Relaxed structures from a DFT study of these cases:
- an O vacancy with added H near the interface of amorphous Al2O3 on amorphous SiO2
- an O vacancy near the interface of amorphous Al2O3 on amorphous SiO2

They can include metastable forms and reference structures, such as a clean host or a free molecule. Learned potentials proposed many of the starting structures, and made any amorphous part.

A periodic cell (Al52HO147Si35, charge +3), relaxed in r2SCAN:
235
Lattice="11 0 0 0 11 0 0 0 24.3453" pbc="T T T"
O 4.404 8.782 0.062
Al 5.326 1.133 0.151
Al 2.511 3.126 0.217
Al 6.271 4.066 0.229
Si 9.081 5.451 0.339
O 1.113 2.071 0.405
O 3.071 6.571 0.411
O 4.01 2.218 0.549
O 2.609 10.261 0.648
Al 1.162 0.308 0.765
O 8.841 8.608 0.839
Al 10.555 2.96 0.861
O 7.739 4.716 0.988
O 9.295 1.841 1.065
Al 10.598 7.768 1.251
H 5.603 7.969 1.423
O 1.54 8.064 1.612
Al 4.176 9.874 1.637
O 5.28 0.283 1.741
O 9.727 6.24 1.666
O 2.716 3.88 1.864
O 5.626 3.919 1.864
Al 2.425 6.461 2.098
Al 4.203 3.026 2.225
O 5.451 8.362 2.295
O 0.823 0.021 2.506
Al 8.579 1.39 2.532
O 10.97 3.619 2.452
Al 8.59 9.294 2.489
O 7.813 10.821 2.619
O 10.426 8.856 2.683
Al 7.097 4.207 2.921
Al 1.383 9.353 2.948
Al 10.288 5.197 3.021
O 1.165 5.658 2.973
O 7.143 2.292 3.14
O 3.192 9.823 3.14
Al 5.941 0.951 3.32
Al 1.564 3.864 3.289
O 3.573 6.709 3.483
O 8.679 4.536 3.633
Al 5.322 7.146 3.611
O 4.46 2.096 3.688
O 8.36 8.184 3.79
Al 0.412 1.018 3.925
O 9.704 1.476 3.883
O 6.145 5.535 3.882
O 1.717 2.179 3.963
O 10.188 6.262 4.415
Al 10.258 7.982 4.354
O 1.055 8.456 4.449
O 2.85 4.26 4.552
O 5.525 10.799 4.616
Al 3.828 10.317 4.718
Al 3.185 2.432 5.049
Al 2.991 5.923 5.06
O 5.945 7.843 5.147
Al 9.383 2.408 5.363
O 10.784 3.449 5.4
Al 9.049 5.224 5.381
O 0.315 10.922 5.353
Al 7.815 8.268 5.458
O 3 0.592 5.602
O 3.434 8.844 5.598
Al 6.188 5.815 5.688
O 7.951 10.072 5.791
O 8.232 3.616 5.971
O 7.822 6.465 5.997
Al 1.761 8.355 6.044
O 9.796 8.545 5.965
O 4.439 6.232 6.126
Al 6.453 10.856 6.216
Al 9.658 10.403 6.306
O 1.922 6.634 6.362
Al 1.579 0.175 6.574
O 9.483 1.216 6.62
O 6.436 1.482 6.689
O 3.438 3.006 6.736
Al 4.644 8.159 6.669
O 5.93 4.419 6.801
O 10.123 5.467 6.814
Al 7.012 3.028 7.107
Al 10.903 3.932 7.064
O 5.809 9.458 7.102
O 1.593 9.558 7.363
Al 4.3 4.452 7.477
O 1.195 1.459 7.677
O 1.455 4.219 7.75
Al 9.75 6.675 7.973
Al 1.798 5.889 8.146
O 9.995 10.448 8.08
Al 10.429 1.248 8.298
Al 2.41 2.761 8.292
O 10.014 3.041 8.345
O 3.923 8.624 8.335
O 3.535 5.742 8.487
O 8.701 7.997 8.526
O 0.37 6.883 8.649
O 7.25 3.247 8.899
O 8.599 5.576 8.892
Al 5.628 9.383 8.902
O 4.241 3.443 9.011
Al 2.431 9.346 8.971
Al 8.875 9.63 9.15
O 7.235 10.232 9.221
Al 8.883 3.892 9.413
Al 7.658 6.937 9.498
O 6.107 7.762 9.639
O 4.984 10.893 9.652
Al 5.783 3.53 9.895
O 1.841 2.667 9.965
O 2.399 10.804 9.951
O 10.791 0.945 10.125
O 1.712 5.409 10.195
Al 3.68 5.247 10.288
O 1.927 8.166 10.263
Al 6.605 0.474 10.436
O 5.553 5.166 10.48
Al 0.678 6.868 10.454
O 8.232 1.135 10.744
Al 1.524 1.152 10.829
O 9.46 9.782 10.758
O 9.772 4.034 10.912
Si 9.582 0.332 11.125
O 5.841 2.262 11.107
Al 3.987 10.749 11.115
O 7.698 6.689 11.215
O 3.978 6.801 11.208
O 10.223 7.191 11.24
Al 1.401 3.858 11.305
Al 5.816 6.865 11.327
Si 2.904 7.941 11.623
O 3.23 4.07 11.704
O 5.776 10.812 11.908
O 3.624 9.277 11.954
O 3.022 0.904 12.073
O 7.54 3.862 12.137
O 0.852 2.254 12.209
Si 8.982 6.996 12.224
Si 9.115 4.186 12.399
Si 6.381 2.859 12.582
O 0.798 4.859 12.625
O 1.819 7.249 12.589
O 10.047 0.535 12.656
O 5.967 7.677 12.878
O 9.166 5.641 13.079
O 8.547 8.19 13.201
Si 10.673 1.884 13.312
O 5.26 3.787 13.305
Si 3.65 3.964 13.299
O 9.636 3.089 13.428
Si 6.056 0.166 13.476
O 6.842 1.6 13.48
Si 1.554 5.918 13.544
Si 3.189 1.049 13.713
Si 7.052 8.351 13.859
O 3.047 2.637 14.017
O 3.004 5.28 14.011
O 4.62 0.457 14.149
O 6.84 9.953 14.141
O 2.113 0.173 14.527
O 0.628 6.47 14.723
O 0.037 1.593 14.845
O 7.082 7.679 15.326
Si 1.032 0.62 15.649
Si 0.017 6.516 16.202
O 0.29 10.378 16.327
O 9.81 5.456 16.422
O 10.443 7.979 16.592
O 1.766 1.454 16.81
Si 6.908 7.806 16.913
O 1.223 6.145 17.192
O 5.447 7.204 17.271
Si 10.748 9.328 17.421
O 7.127 9.387 17.365
O 8.257 1.146 17.694
Si 8.874 5.488 17.743
O 7.866 6.737 17.667
O 8.206 3.993 17.879
O 3.154 8.027 17.945
O 1.374 3.693 18.07
Si 7.996 10.548 18.146
Si 1.69 2.135 18.246
O 3.499 5.438 18.183
O 9.47 9.902 18.22
Si 1.895 5.204 18.289
Si 4.256 6.884 18.271
Si 8.066 2.536 18.581
O 0.802 9.021 18.613
O 2.991 10.425 18.949
O 3.108 2.015 19.026
O 9.802 5.89 19.031
Si 2.356 8.949 18.978
O 0.602 1.332 19.21
O 6.572 2.312 19.213
O 7.232 10.76 19.589
O 1.333 5.626 19.771
O 4.758 7.023 19.831
Si 3.318 0.674 19.901
O 9.109 2.604 19.866
Si 6.347 1.006 20.151
Si 10.813 5.845 20.271
O 4.822 0.592 20.399
O 2.583 8.32 20.464
Si 0.668 1.023 20.809
O 2.232 0.709 21.149
Si 3.922 7.641 21.058
Si 9.761 3.173 21.234
O 10.223 4.699 21.24
O 10.853 7.17 21.237
O 10.718 10.818 21.419
O 6.81 1.423 21.626
O 0.09 2.309 21.61
O 4.814 8.794 21.788
O 3.562 6.565 22.215
O 8.69 2.992 22.465
Si 0.163 7.861 22.623
O 9.592 8.893 22.731
Si 7.757 1.745 22.837
Si 9.993 10.588 22.845
O 1.54 8.619 22.9
O 8.613 0.379 23.106
Si 5.391 9.318 23.17
O 5.406 10.895 23.349
O 2.661 4.342 23.39
O 6.9 8.713 23.381
Si 3.664 5.591 23.491
O 8.413 6.541 23.631
O 5.184 5.096 23.742
Si 8.351 8.157 23.699
O 6.668 2.296 24.041
O 10.903 7.112 24.009
O 10.935 10.596 24.128
O 10.149 4.361 24.252
Al 2.542 8.488 24.319

A periodic cell (Al52HO147Si35, charge +2, net moment 1 μB), relaxed in r2SCAN:
235
Lattice="11 0 0 0 11 0 0 0 24.3453" pbc="T T T"
Al 2.586 8.399 0.007
Al 5.279 1.103 0.12
Al 2.46 3.053 0.2
Al 6.182 3.993 0.224
Si 9.033 5.338 0.205
O 3.054 6.476 0.238
O 4.46 8.803 0.341
O 1.052 2.018 0.413
O 4.012 2.231 0.52
O 2.536 10.366 0.49
O 7.703 4.605 0.7
Al 1.036 0.263 0.767
Al 10.494 2.898 0.844
O 8.59 8.564 0.893
O 9.263 1.739 1.092
Al 10.178 7.72 1.307
H 5.641 8.049 1.508
O 9.546 6.11 1.597
Al 3.876 10.109 1.594
O 5.18 0.284 1.712
O 2.066 8.113 1.689
O 2.697 3.843 1.811
O 5.649 3.911 1.917
Al 2.509 6.399 2.012
Al 4.192 3.023 2.229
O 6.145 8.021 2.347
O 10.935 3.58 2.409
Al 8.528 1.251 2.549
Al 7.712 9.045 2.476
O 0.798 10.886 2.499
O 7.537 10.77 2.61
O 10.727 8.552 2.657
Al 10.269 5.164 2.945
O 1.185 5.635 2.87
Al 1.425 9.21 2.959
Al 7.039 4.05 3.147
O 7.13 2.205 3.194
Al 1.519 3.778 3.224
O 3.236 9.86 3.199
Al 5.915 0.872 3.305
O 3.716 6.567 3.37
O 8.697 4.444 3.583
O 4.449 2.051 3.663
Al 5.457 6.918 3.662
O 8.488 8.266 3.798
Al 0.397 0.895 3.917
O 9.669 1.343 3.884
O 1.698 2.061 3.873
O 6.245 5.374 4.076
O 10.179 6.224 4.333
Al 10.344 7.955 4.344
O 2.757 4.144 4.464
O 1.133 8.491 4.557
O 5.561 10.762 4.64
Al 3.892 10.219 4.809
Al 2.968 5.803 4.941
Al 3.154 2.36 5.014
O 6.041 7.756 5.125
Al 9.069 5.172 5.328
Al 9.395 2.327 5.362
O 10.827 3.321 5.373
O 0.292 10.878 5.398
Al 7.893 8.217 5.481
O 2.998 0.518 5.603
O 3.59 8.722 5.701
O 8.001 10.018 5.829
O 8.267 3.58 5.932
O 4.381 5.795 5.941
Al 6.209 5.913 5.939
O 7.95 6.452 6.03
O 9.825 8.404 6.033
Al 1.902 8.292 6.096
Al 6.523 10.888 6.216
O 1.934 6.554 6.268
Al 9.697 10.356 6.356
Al 1.587 0.13 6.594
O 6.504 1.523 6.634
O 9.476 1.175 6.659
O 3.486 2.961 6.688
O 10.183 5.419 6.732
Al 4.799 8.163 6.922
Al 10.944 3.891 7.013
O 6.052 4.468 7.015
Al 7.078 3.043 7.133
O 5.804 9.614 7.158
Al 4.305 4.513 7.346
O 1.653 9.518 7.384
O 1.225 1.441 7.678
O 1.498 4.192 7.689
Al 9.707 6.783 7.712
Al 1.784 5.878 8.043
O 10.063 10.43 8.118
Al 10.462 1.255 8.306
Al 2.475 2.769 8.268
O 10.051 3.052 8.325
O 3.522 5.818 8.406
O 0.35 6.916 8.501
O 8.694 8.057 8.501
O 3.978 8.752 8.493
O 8.617 5.63 8.777
O 7.325 3.214 8.934
O 4.22 3.535 8.978
Al 2.435 9.383 9.029
Al 5.674 9.534 8.963
Al 8.89 9.66 9.186
O 7.29 10.372 9.247
Al 8.931 3.974 9.355
Al 7.639 6.963 9.419
O 5.026 0.069 9.657
O 6.165 7.923 9.724
Al 5.803 3.603 9.824
O 1.861 2.707 9.941
O 2.406 10.865 9.958
O 10.797 0.987 10.143
O 1.689 5.448 10.115
Al 3.703 5.299 10.188
Al 0.62 6.892 10.279
O 1.877 8.186 10.288
O 5.587 5.248 10.395
Al 6.638 0.607 10.46
Al 1.535 1.213 10.825
O 9.474 9.828 10.794
O 8.259 1.197 10.88
O 9.788 4.113 10.877
O 5.863 2.36 11.086
Al 4.009 10.823 11.089
Si 9.608 0.373 11.171
O 7.734 6.701 11.157
O 3.97 6.824 11.171
O 10.268 7.246 11.216
Al 1.428 3.938 11.257
Al 5.826 6.942 11.284
Si 2.907 7.969 11.618
O 3.251 4.137 11.665
O 3.676 9.306 11.844
O 5.786 10.894 11.906
O 3.032 0.938 12.081
O 0.887 2.343 12.195
O 7.563 3.938 12.153
Si 9.003 7.04 12.166
Si 9.139 4.252 12.368
Si 6.398 2.937 12.566
O 0.851 4.969 12.573
O 10.143 0.574 12.685
O 1.943 7.383 12.754
O 5.984 7.713 12.859
O 9.209 5.704 13.052
O 8.558 8.226 13.159
Si 10.723 1.962 13.302
O 5.275 3.865 13.282
Si 3.666 4.016 13.26
O 9.669 3.152 13.395
Si 6.071 0.226 13.47
O 6.829 1.676 13.486
Si 1.598 5.986 13.545
Si 3.216 1.091 13.712
Si 7.071 8.397 13.823
O 3.087 2.681 13.995
O 3.025 5.302 14.02
O 6.869 10.004 14.115
O 4.635 0.481 14.165
O 2.133 0.229 14.541
O 0.086 1.701 14.848
O 0.644 6.428 14.757
O 7.091 7.733 15.304
Si 1.04 0.682 15.642
Si 0.012 6.537 16.214
O 0.265 10.438 16.29
O 9.809 5.481 16.483
O 10.426 8.016 16.537
O 1.764 1.476 16.841
Si 6.889 7.848 16.885
O 5.431 7.231 17.248
O 1.19 6.213 17.261
O 7.081 9.43 17.351
Si 10.717 9.369 17.362
O 8.208 1.192 17.676
O 7.849 6.792 17.662
Si 8.851 5.54 17.784
O 8.169 4.046 17.929
O 3.143 8.098 17.903
O 1.395 3.733 18.077
Si 7.963 10.589 18.119
O 9.437 9.947 18.161
Si 1.68 2.17 18.267
Si 1.87 5.254 18.335
O 3.473 5.525 18.264
Si 4.246 6.969 18.271
Si 8.014 2.568 18.585
O 0.754 9.044 18.567
Si 2.3 8.963 18.952
O 2.917 10.444 18.968
O 3.086 2.033 19.067
O 9.744 5.963 19.095
O 0.575 1.376 19.222
O 6.514 2.327 19.202
O 7.218 10.79 19.576
O 1.273 5.623 19.817
O 4.763 7.189 19.823
Si 3.272 0.677 19.923
O 9.052 2.588 19.875
Si 6.3 1.014 20.135
Si 10.762 5.853 20.33
O 4.787 0.547 20.381
O 2.49 8.277 20.419
Si 0.621 1.019 20.813
Si 3.802 7.581 21.06
O 2.183 0.709 21.167
Si 9.704 3.152 21.246
O 10.155 4.676 21.247
O 10.828 7.122 21.371
O 10.658 10.799 21.382
O 6.723 1.447 21.615
O 0.026 2.285 21.631
O 3.475 6.316 22.006
O 4.522 8.666 22.048
O 8.632 2.966 22.47
Si 0.177 7.865 22.723
Si 7.687 1.725 22.826
O 9.525 8.884 22.756
Si 9.918 10.572 22.805
O 1.604 8.55 22.903
O 8.527 0.347 23.053
O 2.55 4.205 23.304
O 6.814 8.627 23.317
Si 5.309 9.258 23.29
O 5.348 10.838 23.34
Si 3.572 5.44 23.357
O 8.499 6.539 23.523
O 5.078 4.932 23.659
Si 8.279 8.126 23.666
O 6.623 2.222 24.046
O 10.851 10.579 24.079
O 10.188 4.306 24.191
O 10.927 7.262 24.177

A periodic cell (Al52HO147Si35, charge +1), relaxed in r2SCAN:
235
Lattice="11 0 0 0 11 0 0 0 24.3453" pbc="T T T"
Al 2.509 2.808 0.112
Al 5.268 0.843 0.173
O 0.966 1.995 0.277
Al 6.245 3.66 0.346
O 3.253 6.031 0.348
O 4.135 8.781 0.341
Si 8.92 5.146 0.389
O 2.377 10.594 0.427
O 4.157 2.158 0.479
Si 6.941 7.167 0.466
Al 0.833 0.286 0.773
Al 10.491 2.856 0.831
O 9.369 1.605 1.148
O 7.768 4.181 1.117
Al 9.798 7.776 1.168
O 8.039 8.278 1.207
O 1.899 8.077 1.523
O 9.516 6.044 1.633
O 2.602 3.546 1.734
O 5.22 0.13 1.785
O 5.5 3.973 1.903
Al 2.432 6.408 1.857
Al 4.395 9.561 1.962
Al 4.147 2.937 2.225
O 10.917 3.558 2.391
O 10.527 8.514 2.543
O 0.662 10.872 2.518
Al 8.549 1.271 2.599
Al 5.497 6.672 2.639
O 5.714 8.522 2.697
Al 7.452 9.096 2.745
O 1.237 5.565 2.833
Al 1.289 9.183 2.821
O 7.544 10.833 2.799
Al 7.175 4.124 2.958
Al 10.339 5.174 2.955
O 7.115 2.274 3.098
O 3.741 6.503 3.103
Al 1.526 3.697 3.16
O 3.144 9.793 3.169
Al 5.958 0.883 3.31
O 4.448 1.981 3.654
O 8.777 4.411 3.662
O 6.342 5.59 3.802
Al 0.365 0.864 3.947
O 1.664 2.025 3.916
O 9.651 1.364 3.965
O 8.339 8.336 4.024
O 2.839 4.096 4.328
O 10.226 6.26 4.311
Al 10.205 7.988 4.284
O 1 8.543 4.458
Al 3.068 5.793 4.709
Al 3.841 10.29 4.721
O 5.549 10.777 4.658
Al 3.157 2.358 4.99
Al 9.16 5.177 5.324
Al 9.439 2.366 5.419
O 10.887 3.337 5.41
O 0.27 10.877 5.457
O 2.986 0.545 5.603
O 3.552 8.796 5.626
Al 6.219 5.938 5.68
O 4.416 5.726 5.774
Al 7.892 8.198 5.76
O 7.99 6.367 5.918
Al 1.857 8.322 5.949
O 8.387 3.636 6.03
O 1.997 6.577 6.074
O 6.103 7.734 6.086
O 9.841 8.345 6.125
O 7.987 10.026 6.062
Al 6.517 0.005 6.216
Al 9.704 10.407 6.429
O 6.56 1.661 6.528
Al 1.598 0.144 6.61
O 9.506 1.216 6.729
O 3.514 2.99 6.655
O 10.297 5.484 6.718
O 6.102 4.586 6.948
Al 4.735 8.493 6.889
Al 10.987 3.933 7.032
Al 7.109 3.159 7.114
Al 4.347 4.564 7.234
O 5.606 9.974 7.243
O 1.684 9.498 7.345
Al 9.833 6.904 7.625
O 1.273 1.461 7.701
O 1.554 4.24 7.683
Al 1.857 5.953 7.809
O 10.129 10.462 8.172
Al 10.512 1.304 8.335
Al 2.527 2.817 8.254
O 3.561 5.887 8.301
O 10.125 3.101 8.361
O 0.483 6.972 8.437
O 8.755 8.115 8.48
O 3.996 8.745 8.516
O 8.718 5.691 8.734
O 7.35 3.292 8.919
O 4.252 3.614 8.941
Al 2.429 9.378 9.014
Al 5.701 9.608 8.992
Al 8.927 9.705 9.211
Al 8.975 4.037 9.333
O 7.317 10.398 9.292
Al 7.743 6.994 9.393
O 6.222 7.917 9.601
O 5.047 0.12 9.703
Al 5.827 3.644 9.814
O 1.93 2.719 9.939
O 2.425 10.857 9.962
Al 3.717 5.34 10.115
O 10.832 1.023 10.169
O 1.77 5.448 10.153
Al 0.693 6.871 10.225
O 1.899 8.206 10.302
O 5.618 5.289 10.365
Al 6.664 0.651 10.496
Al 1.577 1.23 10.82
O 9.503 9.862 10.823
O 8.292 1.232 10.894
O 9.792 4.145 10.874
O 5.912 2.409 11.089
O 7.781 6.74 11.124
O 4.008 6.864 11.113
O 10.317 7.244 11.146
Al 4.025 10.83 11.11
Si 9.641 0.41 11.191
Al 5.862 6.967 11.21
Al 1.518 3.952 11.269
Si 2.937 7.979 11.617
O 3.327 4.146 11.671
O 3.7 9.317 11.867
O 5.812 10.921 11.928
O 3.067 0.957 12.086
Si 9.062 7.069 12.128
O 0.937 2.357 12.197
O 7.6 3.982 12.203
Si 9.184 4.282 12.373
Si 6.441 2.968 12.582
O 0.906 4.957 12.591
O 10.171 0.61 12.705
O 1.998 7.378 12.766
O 6.024 7.774 12.769
O 9.272 5.747 13.03
O 8.597 8.244 13.131
Si 10.774 1.992 13.313
O 5.32 3.876 13.316
Si 3.713 4.027 13.268
O 9.729 3.19 13.402
Si 6.106 0.25 13.487
O 6.869 1.697 13.491
Si 1.647 5.982 13.558
Si 3.246 1.103 13.719
Si 7.098 8.419 13.775
O 3.123 2.693 14.002
O 3.079 5.312 14.032
O 6.917 10.024 14.103
O 4.669 0.501 14.182
O 2.158 0.222 14.516
O 0.694 6.411 14.772
O 0.133 1.706 14.857
O 7.038 7.731 15.241
Si 1.047 0.625 15.625
Si -0.001 6.51 16.205
O 0.262 10.346 16.186
O 9.819 5.414 16.433
O 10.346 7.973 16.468
Si 6.87 7.84 16.832
O 1.749 1.323 16.881
O 5.396 7.308 17.249
O 1.159 6.273 17.299
Si 10.7 9.313 17.294
O 7.113 9.41 17.306
O 7.787 6.706 17.536
O 8.192 1.175 17.643
Si 8.843 5.512 17.729
O 1.74 3.747 17.765
O 8.198 4.006 17.957
O 3.244 8.383 18.008
O 9.461 9.957 18.097
Si 7.979 10.57 18.091
Si 1.834 2.21 18.198
Si 1.871 5.257 18.308
Si 4.245 7.144 18.333
O 3.423 5.733 18.36
O 0.717 8.93 18.487
Si 8.004 2.52 18.597
O 3.265 1.928 18.907
O 9.743 6.069 18.967
Si 2.188 8.943 19.087
O 6.497 2.272 19.201
O 0.718 1.728 19.307
O 2.531 10.448 19.495
O 7.258 10.754 19.555
O 1.099 5.259 19.751
O 9.005 2.469 19.909
O 4.802 7.288 19.881
Si 3.28 0.758 20.023
Si 6.296 0.938 20.12
O 4.801 0.387 20.284
Si 10.648 5.789 20.273
O 2.362 7.968 20.389
Si 0.772 1.455 20.921
O 9.681 4.784 21.102
Si 3.748 7.518 21.093
O 2.365 1.282 21.292
Si 9.549 3.215 21.252
O 10.953 6.933 21.336
O 10.938 0.2 21.492
O 6.606 1.383 21.628
O 0.035 2.7 21.643
O 3.672 6.175 22.021
O 4.263 8.717 22.055
O 9.86 9.029 22.184
O 8.484 2.936 22.469
Si 10.97 7.906 22.61
Si 10.038 10.541 22.68
Si 7.666 1.583 22.784
H 5.855 5.108 22.775
O 8.607 0.304 22.877
O 1.487 8.391 22.936
O 2.758 3.927 23.18
Si 3.589 5.266 23.338
Si 5.116 9.051 23.362
O 5.508 10.589 23.404
O 5.315 4.703 23.472
O 6.317 8.011 23.56
O 7.917 6.134 23.923
O 10.445 7.302 24.009
O 6.664 1.984 24.103
O 10.701 10.449 24.139
O 10.068 4.22 24.171
Al 2.316 8.925 24.331

A periodic cell (Al52HO147Si35, charge +1), relaxed in r2SCAN:
235
Lattice="11 0 0 0 11 0 0 0 24.3453" pbc="T T T"
Al 2.5 2.915 0.142
Al 5.233 0.893 0.182
H 3.842 7.005 0.233
Al 6.245 3.749 0.281
O 3.371 6.132 0.293
O 4.092 8.666 0.254
O 1.016 2.02 0.359
Si 8.938 5.146 0.379
Si 6.96 7.174 0.427
O 4.062 2.144 0.533
O 2.473 10.54 0.574
Al 0.925 0.31 0.832
Al 10.492 2.852 0.849
O 7.782 4.195 1.099
O 9.38 1.599 1.164
Al 9.795 7.757 1.173
O 8.046 8.277 1.209
O 1.91 8.025 1.514
O 9.533 6.033 1.636
O 2.64 3.737 1.741
O 5.193 0.136 1.778
O 5.537 3.962 1.904
Al 2.404 6.351 1.907
Al 4.301 9.599 1.882
Al 4.152 2.981 2.221
O 10.921 3.568 2.402
O 10.534 8.501 2.541
O 0.665 10.852 2.541
Al 8.541 1.263 2.604
Al 5.506 6.688 2.647
O 5.662 8.54 2.634
Al 7.412 9.098 2.724
Al 1.289 9.155 2.832
O 7.524 10.832 2.785
Al 7.166 4.112 2.935
O 1.202 5.582 2.896
Al 10.31 5.167 2.976
O 7.118 2.265 3.114
O 3.739 6.468 3.096
Al 1.518 3.709 3.181
O 3.122 9.756 3.174
Al 5.943 0.885 3.297
O 4.441 2.005 3.645
O 8.762 4.397 3.671
O 6.349 5.605 3.802
O 1.683 2.018 3.861
Al 0.368 0.866 3.955
O 9.65 1.352 3.967
O 8.307 8.339 4.009
O 10.182 6.266 4.317
Al 10.184 7.992 4.281
O 2.809 4.097 4.366
O 0.989 8.522 4.467
Al 3.054 5.789 4.737
Al 3.833 10.271 4.711
O 5.534 10.782 4.652
Al 3.159 2.352 4.985
Al 9.13 5.183 5.331
Al 9.438 2.357 5.418
O 10.911 3.292 5.41
O 0.269 10.875 5.46
O 2.973 0.537 5.584
O 3.539 8.788 5.629
Al 6.211 5.941 5.68
O 4.414 5.72 5.779
Al 7.877 8.208 5.751
O 7.979 6.377 5.941
O 8.397 3.632 6.041
Al 1.845 8.314 5.961
O 1.994 6.571 6.093
O 6.088 7.74 6.066
O 9.824 8.356 6.112
O 7.974 10.031 6.056
Al 6.504 0.008 6.209
Al 9.695 10.403 6.427
O 6.553 1.662 6.528
Al 1.598 0.136 6.61
O 9.498 1.21 6.732
O 3.52 2.973 6.656
O 10.293 5.47 6.706
O 6.104 4.582 6.943
Al 4.727 8.493 6.888
Al 10.991 3.921 7.023
Al 7.11 3.155 7.114
Al 4.35 4.55 7.237
O 5.599 9.974 7.241
O 1.679 9.494 7.35
Al 9.822 6.885 7.623
O 1.275 1.451 7.702
O 1.557 4.23 7.677
Al 1.859 5.939 7.833
O 10.126 10.456 8.169
Al 10.511 1.296 8.333
Al 2.528 2.805 8.251
O 3.569 5.877 8.304
O 10.13 3.096 8.358
O 0.473 6.962 8.433
O 8.753 8.107 8.476
O 3.993 8.74 8.517
O 8.717 5.683 8.729
O 7.351 3.287 8.918
O 4.256 3.603 8.941
Al 2.428 9.375 9.018
Al 5.699 9.604 8.991
Al 8.927 9.697 9.21
Al 8.977 4.029 9.329
O 7.316 10.388 9.294
Al 7.739 6.987 9.388
O 6.218 7.909 9.595
O 5.046 0.114 9.703
Al 5.829 3.637 9.815
O 1.93 2.714 9.937
O 2.425 10.854 9.963
Al 3.721 5.332 10.116
O 1.769 5.445 10.135
O 10.832 1.019 10.167
Al 0.689 6.867 10.221
O 1.898 8.198 10.3
O 5.618 5.282 10.366
Al 6.663 0.643 10.497
Al 1.576 1.227 10.821
O 9.506 9.857 10.82
O 8.291 1.226 10.893
O 9.788 4.141 10.872
O 5.911 2.402 11.09
O 7.778 6.732 11.118
O 4.006 6.857 11.114
O 10.313 7.24 11.138
Al 4.025 10.826 11.11
Si 9.642 0.405 11.19
Al 5.862 6.962 11.209
Al 1.514 3.948 11.261
Si 2.935 7.973 11.618
O 3.321 4.145 11.667
O 3.699 9.311 11.863
O 5.81 10.916 11.929
O 3.065 0.952 12.085
Si 9.06 7.066 12.12
O 0.935 2.357 12.194
O 7.597 3.977 12.205
Si 9.181 4.28 12.371
Si 6.437 2.964 12.584
O 0.899 4.963 12.574
O 10.172 0.608 12.703
O 1.995 7.376 12.768
O 6.027 7.771 12.766
O 9.267 5.746 13.025
O 8.6 8.251 13.112
Si 10.774 1.99 13.312
O 5.314 3.873 13.313
Si 3.706 4.023 13.266
O 9.73 3.19 13.401
Si 6.103 0.245 13.489
O 6.864 1.693 13.493
Si 1.636 5.98 13.555
Si 3.243 1.098 13.719
Si 7.105 8.416 13.768
O 3.119 2.688 13.999
O 3.066 5.305 14.03
O 6.916 10.018 14.102
O 4.666 0.496 14.182
O 2.154 0.217 14.514
O 0.675 6.4 14.766
O 0.134 1.706 14.855
O 7.074 7.718 15.228
Si 1.047 0.625 15.626
Si 10.98 6.507 16.2
O 0.257 10.351 16.19
O 9.796 5.418 16.433
O 10.339 7.976 16.462
Si 6.871 7.832 16.815
O 1.757 1.325 16.876
O 5.383 7.298 17.177
O 1.138 6.268 17.294
Si 10.695 9.313 17.295
O 7.108 9.403 17.287
O 7.773 6.704 17.549
O 8.184 1.173 17.658
Si 8.826 5.504 17.736
O 1.707 3.744 17.775
O 8.18 3.999 17.957
O 3.232 8.364 17.958
O 9.452 9.95 18.095
Si 7.968 10.561 18.085
Si 1.824 2.207 18.199
Si 1.859 5.258 18.3
O 3.417 5.718 18.312
Si 4.241 7.128 18.271
O 0.717 8.933 18.485
Si 8.001 2.518 18.615
O 3.252 1.938 18.919
O 9.732 6.044 18.977
Si 2.202 8.934 19.058
O 6.507 2.262 19.243
O 0.704 1.709 19.297
O 2.567 10.438 19.451
O 7.234 10.725 19.543
O 1.109 5.288 19.754
O 4.824 7.269 19.805
O 9.017 2.487 19.915
Si 3.278 0.753 20.02
Si 6.307 0.918 20.143
O 4.797 0.413 20.32
Si 10.65 5.797 20.279
O 2.395 7.96 20.357
Si 0.752 1.429 20.907
Si 3.795 7.504 21.034
O 9.726 4.783 21.138
O 2.34 1.241 21.287
Si 9.554 3.216 21.27
O 10.925 6.977 21.317
O 10.898 0.174 21.453
O 6.67 1.288 21.655
O 0.034 2.669 21.658
O 3.694 6.202 22.002
O 4.335 8.722 21.962
O 9.831 9.041 22.274
O 8.489 2.934 22.482
Si 10.966 7.917 22.613
Si 10.066 10.563 22.714
Si 7.681 1.586 22.83
O 1.491 8.43 22.89
O 8.655 0.33 22.998
O 2.689 4.045 23.224
Si 3.803 5.176 23.226
Si 5.117 9.062 23.302
O 5.391 10.613 23.428
O 5.295 4.645 23.501
O 6.353 8.08 23.558
O 7.985 6.18 23.919
O 10.523 7.307 24.04
O 6.637 2.003 24.112
O 10.862 10.496 24.111
O 10.094 4.215 24.179
Al 2.248 8.931 24.323
